Simulation summary

monoclinic Ga4AlP3Sb2 (No. 8), (010) surface, d_slab = 4.0 Å; HSEsol+SOC; computed band gap: 2.21 eV
HfPdSb (Pnma), (010) surface, 6.5 Å film; r2SCAN; mean distance to the nearest neighbour: 2.691 Å; distance between the film's outermost nuclei: 5.384 Å; shortest distance between two atoms: 2.563 Å
orthorhombic LuH2O2Cl (No. 62), Br_{Cl}, 1 of 8 replaced; HSE06; lattice constant a: 12.91 Å; lattice constant b: 3.523 Å; lattice constant c: 6.250 Å; mean distance from the doped site to its 3 nearest neighbours: 2.552 Å; change in volume per atom: 1.281 %
monoclinic PbCdOCl2 (No. 14); SevenNet-0 (machine-learned potential) (remark: without LO-TO splitting); highest zone-center phonon frequency: 465 cm-1